Simulation summary

At the r²SCAN+DMFT at 600 K with a fixed double counting, paramagnetic, with an assumed rate for phonons level, GaCo4Fe3 (P4/mmm) shows an electrical resistivity at 600 K from dynamical mean-field theory of 136 μΩ cm and a DMFT Seebeck coefficient at 600 K of -8.3 μV/K.

At the r²SCAN+DMFT at 600 K with a fixed double counting, paramagnetic, with an assumed rate for phonons level, Ni4Mn (I4/m) shows an electrical resistivity at 600 K from dynamical mean-field theory of 61 μΩ cm and a DMFT Seebeck coefficient at 600 K of 4.9 μV/K.